Q: What does HSE06 give for Al₂C₂Ta (Immm) (external pressure of 4.5 GPa)?
A: The calculated band gap is 0.0 eV.

Task: estimate the AM05 result for As₂B₄NP (P4̄m2).
Answer: formation energy 0.0 eV/atom

Q: What does optB88-vdW give for HgMg₂SSe₃Zn (Pm) (external pressure of 4 GPa)?
A: The electron effective mass is 0.13 m_e.

Q: What does MACE-MPA-0 (machine-learned potential) give for Al₄FeGe₂Sc₂ (I4/mmm)?
A: The volume is 17 Å³/atom.

Q: What does MACE-MPA-0 (machine-learned potential) give for BaIrO₆Rh (P312)?
A: The formation energy is -1.4 eV/atom.

Q: What does PBEsol give for O₆Pb₂ScTa (I4/m)?
A: The formation energy is -2.4 eV/atom.

Q: What does OFR2 give for Ti4MoGeSi2 (Imm2) (+2.4% biaxial strain in the (001) plane, other dimensions held)?
A: The density of states within about 0.2 eV of the Fermi level is 0.633 states/eV per atom.

Q: What does PET-MAD-S 1.6 (machine-learned potential) give for Al₆As₃GaP₄ (R3m) (+1.6% (0001) biaxial strain)?
A: The volume is 22 Å³/atom.

Q: What does r2SCAN give for BaO₇Si₂Zn₂ (Cmcm) (+1.5% [100]/[001] shear strain)?
A: The onset of strong absorption (10 per μm) is 5.795 eV, the reflectance at 589 nm is 6.933 %, the refractive index at 589 nm is 1.715, the extinction coefficient at 589 nm is 0.000, the refractive index at 193 nm is 1.936 and the extinction coefficient at 193 nm is 0.250.

Task: estimate the r²SCAN+SOC result for Au₄Hf₂Pd₃ (C2/m) (remark: doubtful: it includes the strain energy of another functional's geometry).
Answer: formation energy -0.6 eV/atom

Q: What does rev-vdW-DF2 give for Mo₃S₄Se₂ (Cm)?
A: The formation energy is -0.9 eV/atom.

Task: estimate the TASK result for HfSbTe₄ (C2).
Answer: density of states within about 0.4 eV of the Fermi level 0.391 states/eV per atom